Simulation summary

Q: What does PBE give for K2Mn3S4 (space group P2/c)?
A: The largest local moment is 3.73 Bohr magnetons, the μ_0M_s is 0.00 T and the E(lowest non-FM order) − E(FM) is -525 meV per magnetic atom.